Compound; Space group; System; Theory; Remark; Result
VMoH; Cm; -; DFT-PBE; -; "density of electronic states g(E) within roughly 0.2 eV on either side of the Fermi level 0.403 states/eV per atom; average electron speed at the Fermi level 5.318 10⁵ m/s; G_VRH 85.08 GPa; E_Hill 225.8 GPa; ν_H 0.327; speed of sound (longitudinal, polycrystalline) 6.541 km/s"
B2 MgAu (110); Pm-3m; 16.1 Å film; DFT-PBEsol; -; density of electronic states g(E) within roughly 0.2 eV on either side of the Fermi level 0.321 states/eV per atom
cobalt nickel silicide CoNiSi2; -; thin film exposing the (010) face, about 12 Å thick (on the ordered crystal's own axes), with Ru for the outermost Co; DFT-PBEsol; -; density of electronic states g(E) within roughly 0.2 eV on either side of the Fermi level 0.364 states/eV per atom
ordered Hf0.6Zr0.4C (010); Immm; 9.3 Å film; DFT-PBEsol; -; density of electronic states g(E) within roughly 0.2 eV on either side of the Fermi level 0.160 states/eV per atom
FePd (iron palladium); R-3m; (11-20) slab, 4.0 Å film; DFT-PBEsol; -; "density of electronic states g(E) within roughly 0.2 eV on either side of the Fermi level 0.992 states/eV per atom; spin polarization around the Fermi energy -65.48 %"
Cu3Au-type PdCu3 (111); -; 4.2 Å film; DFT-PBEsol; doubtful; density of electronic states g(E) within roughly 0.2 eV on either side of the Fermi level 0.444 states/eV per atom
Ta6C5Si; -; thin film exposing the (100) face, about 10 Å thick ({110} on the underlying cubic axes), with Mo for the outermost Ta; DFT-PBEsol; -; density of electronic states g(E) within roughly 0.2 eV on either side of the Fermi level 0.377 states/eV per atom
barium titanium niobium sulfide Ba2TiNbS6; P-3m1; -; DFT-PBE; -; density of electronic states g(E) within roughly 0.2 eV on either side of the Fermi level 0.108 states/eV per atom
Co3Se4 (tricobalt tetraselenide); C2/m; (001) slab, 5.3 Å film; DFT-PBEsol; -; "density of electronic states g(E) within roughly 0.2 eV on either side of the Fermi level 0.864 states/eV per atom; spin polarization around the Fermi energy -7.41 %; largest on-site spin moment 0.478 μB"
ordered MoAs0.5P0.5 (100); Pmn21; 8.3 Å film; DFT-PBE; -; density of electronic states g(E) within roughly 0.2 eV on either side of the Fermi level 0.785 states/eV per atom
nickel tin antimonide Ni3Sn2Sb2; C2/m; (001) slab, 15.3 Å film; DFT-PBEsol; -; density of electronic states g(E) within roughly 0.2 eV on either side of the Fermi level 0.510 states/eV per atom
LaCoAl4; Pmma; (001) surface, 13.8 Å film; DFT-PBEsol; -; density of electronic states g(E) within roughly 0.2 eV on either side of the Fermi level 0.445 states/eV per atom
beta-molybdenum digermanide (101); -; 12.4 Å film; DFT-PBE; -; density of electronic states g(E) within roughly 0.2 eV on either side of the Fermi level 0.536 states/eV per atom
gadolinium scandium silicide GdScSi2; Amm2; (010) slab, 6.3 Å film; DFT-PBE; doubtful; "density of electronic states g(E) within roughly 0.2 eV on either side of the Fermi level 0.961 states/eV per atom; spin polarization around the Fermi energy -19.06 %"
1T-cobalt ditelluride; -; free-standing 2D crystal, 2 layers; LDA (VWN); -; density of electronic states g(E) within roughly 0.2 eV on either side of the Fermi level 0.609 states/eV per atom
calcium palladium arsenide CaPd2As2; I4/mmm; (100) slab, 8.6 Å film; DFT-PBEsol; doubtful; density of electronic states g(E) within roughly 0.2 eV on either side of the Fermi level 0.440 states/eV per atom
tungsten molybdenum silicide WMo2Si6; Immm; -; DFT-PBE; -; density of electronic states g(E) within roughly 0.2 eV on either side of the Fermi level 0.082 states/eV per atom
C54-titanium disilicide; -; -; DFT (LDA); -; density of electronic states g(E) within roughly 0.2 eV on either side of the Fermi level 0.368 states/eV per atom
B2 ScRu (110); -; 18.2 Å film; DFT-PBE; -; density of electronic states g(E) within roughly 0.2 eV on either side of the Fermi level 0.987 states/eV per atom
Ta2W intermetallic; Fmmm; (100) slab, 9.7 Å film; DFT-PBE; -; density of electronic states g(E) within roughly 0.2 eV on either side of the Fermi level 1.189 states/eV per atom
FeB-type titanium monosilicide (100); -; 9.7 Å film; DFT-PBEsol; -; density of electronic states g(E) within roughly 0.2 eV on either side of the Fermi level 0.555 states/eV per atom
titanium platinum nickel silicide Ti2PtNiSi2; Pmn21; (100) slab, 3.7 Å film; DFT-r2SCAN; -; density of electronic states g(E) within roughly 0.2 eV on either side of the Fermi level 0.714 states/eV per atom
epsilon-tantalum nitride (10-10); P-62m; 16.5 Å film; DFT-PBE; -; density of electronic states g(E) within roughly 0.2 eV on either side of the Fermi level 0.249 states/eV per atom
titanium palladium silicide TiPdSi2; Pmc21; -; DFT-PBEsol; -; "density of electronic states g(E) within roughly 0.2 eV on either side of the Fermi level 0.428 states/eV per atom; G_VRH 50.60 GPa; E_Hill 136.5 GPa"